DFT results

crystal; space group; system; method; remark; unpaired electron count at charge +1; unpaired electron count at charge 0; unpaired electron count at charge -1; unpaired electron count at charge -2; unpaired electron count at charge -3
Ag2InBSe4; I-4; boron vacancy defect; r²SCAN with HSE06 band edges; further charges may be stable; 0.00; 1; 2; 1; 0.00